Simulation summary

| crystal | space group | observed | functional | remark | result |
|---|---|---|---|---|---|
| LiCaSn4 | P4/mmm | - | r2SCAN | - | volume 25 Å³ per atom |
| Re$_3$N | P$\bar{6}$m2, no. 187 | - | phonons alone in PBEsol, at 300 K | - | mean free path of electrons at 300 K 6.8 nm |
| Lu$_2$ScNiC$_4$ | Immm, no. 71 | - | phonons alone in PBEsol, at 300 K | - | mean free path of electrons at 300 K 5.3 nm |
| sodium trichloride (NaCl$_3$) | R$\bar{3}$m, no. 166 | - | r2SCAN | without LO-TO splitting | top optical phonon 285 cm⁻¹ |
| AlGe$_2$HTe | P3m1, no. 156 | - | r²SCAN+rVV10 | - | volume 24 Å³ per atom |
| KCO$_2$(NO$_3$) | Pm, no. 6 | - | r2SCAN | - | density 1.78 g/cm³; cohesive energy 4.57 eV/atom |
| LiSrTa$_2$O$_6$(OH) | Ama2, no. 40 | - | r2SCAN | - | density 6.57 g/cm³; energy above competing phases 20 meV/atom; cohesive energy 6.31 eV/atom |
| potassium hydride (KH) | Fm$\bar{3}$m, no. 225 | density 1.43 g/cm³ (rock salt, X-ray density), cohesive energy 1.89 eV per atom | r²SCAN+rVV10 | - | density 1.50 g/cm³; energy above competing phases -92 meV/atom; cohesive energy 1.94 eV/atom |